First-principles data

With DFT-PBEsol, we obtain for a sheet of CaHI a height between the outermost atoms of 5.510 Å, a lattice constant a of 3.963 Å and a mean distance from the I site to its 8 nearest neighbours of 3.300 Å. Calculations on a sheet of CaH2O2 (at the lattice parameters of CdH2O2) with DFT-r2SCAN yield a height between the outermost atoms of 4.259 Å and a mean distance from the Ca site to its 6 nearest neighbours of 2.345 Å. Calculations on a sheet of BiSbN2F2 (at the lattice parameters of BiAsN2F2) with DFT-PBEsol yield a height between the outermost atoms of 4.939 Å. With DFT-r2SCAN, we obtain for a sheet of magnesium alanate (MgAl2H8) (biaxial in-plane strain ε = +0.5%) a height between the outermost atoms of 6.697 Å, a shortest distance from Al to its first shell of neighbours of 1.574 Å and a longest distance from Al to its first shell of neighbours of 1.624 Å. Calculations on a sheet of Pb3GeSSe7 with DFT-PBEsol (remark: doubtful) yield a height between the outermost atoms of 3.581 Å. Calculations on a sheet of sodium hexachloroniobate (NaNbCl6) (biaxial in-plane strain ε = -1.5%) with DFT-PBEsol (remark: doubtful) yield a height between the outermost atoms of 9.350 Å, a shortest distance from Na to its first shell of neighbours of 2.785 Å and a longest distance from Na to its first shell of neighbours of 2.899 Å.